Simulation summary

Calculations on fluorine in an interstitial position in hexagonal rhenium (space group P6_3/mmc, hexagonal) (P_HF = P_H2 = 1 bar, solid solution only, compounds not considered) with r2SCAN+rVV10 on rescaled r2SCAN geometries (remark: not checked against measurements) yield a log10 of the solubility in F atoms per host atom (100 °C) of -65.9, a log10 of the solubility in F atoms per host atom (400 °C) of -38.7 and a log10 of the solubility in F atoms per host atom (800 °C) of -26.0.